Simulation summary

Crystal; Space group; System; Functional; Remark; Result
amorphous SiO2 surface carrying 4.1 × 10¹⁴ OH/cm²; -; "band of the O-H stretch of hydrogen-bonded OH bonded to Si (the higher in wavenumber of 2 such; one mode per cell) at the reacting site before the step O-H* + SiMe3(OEt) → O-SiMe2(OEt)* + CH4, 1.5 nm² supercell"; rev-vdW-DF2; "such values missed their lab check in r2SCAN+rVV10; one small patch, and a learned potential made the glass"; harmonic wavenumber 3445 1/cm
monoclinic zirconia; P21/c, no. 14; pair made of substitutional Y on the Zr site and substitutional Cl on the O site, charge +1, spin 1/2, on the O site with 3 Zr at a mean 2.09 Å, about C1 symmetry, nucleus: Cl with 2 O at 2.37 to 2.70 Å, 3 Zr at 2.47 to 3.03 Å and 1 Y at 2.74 Å, part of the defect, 2.37 Å from the atom with the most spin; PBEsol on HSE06 geometries; this charge is never the stable one; Voronoi spin population of the atom 0.166 electrons
hydroxylated (-111) surface of monoclinic HfO2 with 2.3 terminal OH/nm² and 2.3 bridging OH/nm²; -; "band of the bend of OH bonded to two Hf (the 2nd highest in wavenumber of 3 such; one mode per cell) at the reacting site after the step O-H* + HfCl4 → O-HfCl3* + HCl, 1.3 nm² supercell"; GGA-PBEsol; "such values missed their lab check in r2SCAN+rVV10; the product may have lower forms"; harmonic wavenumber 1029 1/cm
clean GaAs(110) surface; -; "reaction SiH4(g) → SiH3* + H* (dissociative adsorption; SiH3 goes to the As atom and H to the Ga atom) at two top atoms that face each other across a trough (bare Ga and bare As), surface cell area 1.35 nm²"; transition-state theory on RPBE//r2SCAN+rVV10; r2SCAN+rVV10 missed its lab check on barriers; "log₁₀ of the rate of crossing the barrier from the gas, per free site, in s⁻¹, at p = 1 Torr and T = 400 °C -6.0; log₁₀ of the rate of crossing the barrier from the gas, per free site, in s⁻¹, at p = 1 Torr and T = 550 °C -4.5; log₁₀ of the rate of crossing the barrier from the gas, per free site, in s⁻¹, at p = 1 Torr and T = 700 °C -3.5"
Al2O3/In0.5Ga0.5As(110) stack; -; "added F atom (bonded to 1 Ga at 1.92 Å; 2.9 Å into the In0.5Ga0.5As from the interface) at an As dangling bond (backed by two Ga and one In) with added F (charge -2; 1.7 Å into the In0.5Ga0.5As from the interface) in a stack"; HSE06 ΔSCF; "atoms' shifts narrowly missed their lab check; one small model of the interface; the alloy is an ordered stand-in; the passivant doesn't stay bonded at the defect; the defect has rebonded away from its first site"; F 1s BE referenced to the In0.5Ga0.5As VBM (calibrated to a single experimental peak) 682.76 eV
regular Al-Sn bond near the interface of amorphous Al2O3 on SnO(001); -; 0.7 Å into the SnO from interface 1, total charge 0, reaction: Al-Sn + NH3 → Al-NH2 + H-Sn; RPBE; "one path at one site in one model; may include a change elsewhere in the stack; not checked against measurements"; "initial-state energy, EIS, with the lone neutral site and NH3 in the gas phase as the energy zero 0.40 eV; energy of the transition state with respect to the neutral site plus free NH3 3.66 eV; final-state energy, EFS, with the bare neutral site and NH3 in the gas phase as the energy zero 2.08 eV"
clean TiN(100) surface; -; ordered monolayer of the thiol C8H18S (R-SH → RS* + ½ H2, R = octyl), 3.2 molecules/nm², 2 per cell; rev-vdW-DF2; -; average number of bonds formed with the substrate 2 per molecule
bare, unpassivated (001) surface of the C54 polymorph of TiSi2; -; "surface Ti atom (bonded to 7 Si, and to O and C of the adsorbate; level with the adsorbate-free surface's top heavy atom; one of 2 alike) beside intact adsorbed dicobalt hexacarbonyl tert-butylacetylene, surface coverage 0.64 nm⁻²"; r2SCAN on r2SCAN+rVV10 geometries; "the thin slab distorts; the surface is metastable, as it has a lower form; partly dissociated, with a bond stretched by over 18%"; "Q_Bader of Ti (ground state) 1.43 e; net Bader charge of the core-ionized titanium atom, core-hole charge included 1.02 e; range (max − min) of Ti 2p3/2 shifts over like atoms in the initial-state approximation 0.11 eV"
amorphous In-Ga oxide (In:Ga = 2:1); -; Ga atom (bonded to 5 O at 1.88 to 2.05 Å), defect-free, quenched sample 7; r2SCAN meta-GGA; "such values missed their lab check; a learned potential made the glass"; "⁷¹Ga quadrupole coupling C_Q (eQV_zz/h) -13.4 MHz; electric field gradient asymmetry parameter 0.83"
OH- and NH-covered beta-phase Si3N4(0001) (6.0 and 6.0 per nm², respectively); -; "C atom (bonded to 3 H and C; one of 2 alike) of intact adsorbed AlMe2(OiPr), surface coverage 0.67 nm⁻²"; HSE06 ΔSCF on r2SCAN+rVV10 geometries; "not checked against measurements; the surface is metastable, as it has a lower form"; C 1s binding energy minus that of C bonded to 3 H and one C in gaseous AlMe2(OiPr) -0.32 eV
self-diffusion in the tungsten crystal lattice; -; -; r2SCAN meta-GGA; this method missed its lab check; "migration barrier of the W vacancy 1.92 eV; migration barrier of the W self-interstitial 0.00 eV"
reaction Ir(cod)(Cp)* → Ir(Cp)* + cod* on Ir(111) precovered with 5.6 CO per nm²; -; 1.61 nm² cell, cod: 1,5-cyclooctadiene; harmonic transition-state theory on rev-vdW-DF2; "this method missed its lab check on clean surfaces' barriers; the barrier may be too high, as the path starts above the reactants' lowest state; DFT didn't follow the whole path; may be too fast, as any rise to the separated fragments isn't counted"; "log10 kf(200 °C) in s⁻¹ -6.4; log10 kf(300 °C) in s⁻¹ -3.0; log10 kf(400 °C) in s⁻¹ -0.6; log10 of the reactive sticking probability at 300 °C, assuming no blocking by the layer -11.6"
Si(100)-(2×1):H with one H per dimer atom; -; "etch step (*Si)SiI3 + I2(g) → *SiI + SiI4(g) (I2 breaking the last Si-Si back bond; once the site has reacted with 2 HI), 1.18 nm² supercell"; r2SCAN+rVV10; "not checked against measurements; may include the relief of strain in an etched pit"; energy of the separated products relative to the separated reactants -1.52 eV
1L SiGeSeTe (SnS-type, top Si/Se, bottom Ge/Te); -; structure relaxed starting from a polar configuration; r2SCAN meta-GGA; "not checked against measurements; another form is lower than the polar one"; calculated electronic band gap 1.45 eV
SnSSe(S-Sn-Se)/SnS2 on sliding AbC AbC → AbC BcA, SnSSe on top and its atoms listed from the bottom; -; bottom-up stacking notation, uppercase anions, strained into a commensurate 1×1 cell; r2SCAN+rVV10; not checked against measurements; "AbC AbC-stacked interlayer binding energy 15.61 meV/Å²; interlayer sliding barrier out of the AbC AbC stacking 21.55 meV per unit cell; areal sliding energy barrier out of AbC AbC stacking 1.823 meV/Å²; barrier to interlayer sliding from the AbC BcA stacking order 11.64 meV per unit cell; maximum lateral shear stress between the layers, starting from AbC AbC stacking 396 MPa"
InGaZnO4 in the amorphous phase; -; "In atom (with a share of the trapped electrons; neighbours O at 2.07, 2.20, 2.24 and 2.31 Å; H at 2.30 Å; nearest metal In at 2.80 Å; 1.95 Å from the defect) at an O vacancy with one H 2.3 Å away (charge -1; as H on metal; the missing O was bonded to 3 In and 1 Ga; the metals nearest to the vacant site are In at 1.9 Å, In at 1.9 Å, Ga at 2.1 Å, In at 2.6 Å and Ga at 3.6 Å)"; LAK ΔSCF on r2SCAN geometries; "not checked against measurements; a learned potential made the glass; it may ionize in a larger cell; metals trap two of the electrons, and in HSE06 such forms are almost never as stable as charge +1; without the cell's charged background, about 0.2 eV higher per unit of positive charge"; ΔBE(In 3d) relative to the In mean in the defect-free film -0.21 eV
single Sc atom on unsupported 1H-phase WSe2 monolayer with one substitutional O at an upper-face Se site; -; -; RPBE on r2SCAN+rVV10 geometries; the same calculation in r2SCAN+rVV10 missed its lab check; "depth of the deepest binding site below the free-atom energy (positive if bound) 2.19 eV; penetration transition-state energy vs. free atom 0.94 eV; energy of the lowest-energy site referenced to the adatom on the pristine sheet -1.28 eV; energy at the through-sheet saddle point with respect to an adatom on the defect-free sheet 1.85 eV"
hydroxylated α-Al2O3(0001), with 15.3 bridging OH per nm²; -; "surface O atom (bonded to H and 2 Al, and to Ta of the adsorbate; donating 2 H bonds to O; level with the adsorbate-free surface's top heavy atom) beside the adsorbed product of the step O-H* + O-TaCl4* → (O)2TaCl3* + HCl (earlier: TaCl5 binds at O-H and loses Cl as HCl), coverage 0.73 per nm²"; PBEsol ΔSCF on r2SCAN+rVV10 geometries; "its lab check passed, but had no case like this; the product may have lower forms"; "BE(O 1s) relative to E_vac of the surface prior to adsorption (single-line experimental calibration) 536.18 eV; EB(O 1s) − EB(substrate O 1s) 1.84 eV"
the aqueous cleavage of the Ti-O bond of TiF3-OTi(OH)3 (a cluster model of TiO2) by OH⁻; -; 3 further explicit waters, etchant at 1 mol/L, hydrolysis; PBE0-D3(BJ)/SMD//B3LYP-D4; "this method missed its lab check; rough, as its top isn't a saddle; the metal has fewer neighbors than in many solids, so may react far more easily than its film; the metal may hold too few waters; ωB97M-V's barriers on metals are below measured ones; forms with a further bridge, which can be much lower, were left out"; "effective activation Gibbs energy at 25 °C (maximum rise above the lowest preceding minimum, reactants included) 31.7 kJ/mol; log₁₀(k_TST/s⁻¹) per bond (25 °C, [etchant] = 1 M) 7.2"
AlN (aluminum nitride); -; pair made of a N-site vacancy and substitutional B on the Al site, M_tot = 1 μ_B at q = -2, M_tot = 0 μ_B at q = -3, metastable state at q = -2; HSE06 hybrid DFT; "it has rearranged away from the named sites; one charge is never the lowest (negative U); the same atoms are lower as another defect"; "mass-weighted structural difference ΔQ = (Σ mi ΔR_i²)^½ between charge states -2 and -3 1.98 amu^½ Å; maximum displacement of any atom between the q = -2 and q = -3 geometries 0.27 angstrom"
cubic BAs; F-43m; Bi on B's site, in its lowest form at each charge; HSEsol; not checked against measurements; "relaxation volume ΔV_rel of the +2 charge state, Fermi energy at the valence band edge 27.6 Å³; relaxation volume ΔV_rel of the +2 charge state, Fermi energy at the conduction band edge 25.6 Å³; rate of change of the formation energy with equibiaxial tensile strain in (001), charge +2, Fermi level at the top of the valence band -391 meV/%; strain derivative of the defect formation energy under uniaxial tension along [110], charge state +2, Fermi level at the VBM -191 meV/%"
amorphous In-Zn oxide (In:Zn = 2:1); -; "O atom (bonded to 3 In and 1 Zn; 3.42 Å from the defect) at interstitial H (charge -1; as H on metal; nearest metals Zn at 1.7 Å, In at 1.9 Å, Zn at 2.8 Å, Zn at 3.0 Å and Zn at 3.4 Å)"; r2SCAN meta-GGA; "not checked against measurements; a learned potential made the glass; usually not the lowest form at this charge; includes a lasting rearrangement of the glass; without the cell's charged background, about 0.2 eV higher per unit of positive charge; with the core hole its sign may differ"; "initial-state O 1s core-level shift (CLS) from the mean O binding energy in the defect-free film -0.20 eV; O 1s binding energy shift without final-state effects, relative to the same atom in the absence of the defect -0.08 eV"
N replacing O near the interface of an amorphous SiO2 layer on amorphous InGaZnO4; -; 3.0 Å from interface 1 on the amorphous InGaZnO4 side; TASK; "one site in one model; one charge is only metastable; the glass itself may hold the carrier; includes a wider rearrangement of the stack; an unsure charge correction; its depth differs with its charge; the same calculation in HSE06 missed its lab check"; +7/+5 CTL referenced to the VBM of amorphous InGaZnO4 -0.74 eV
Nb3Al (triniobium aluminide); Pm-3n, no. 223; -; r2SCAN meta-GGA; not checked against measurements; ballistic conductance per cross-sectional area of the bulk crystal for [111] transport at room temperature 1.02 ×10¹⁵ S/m²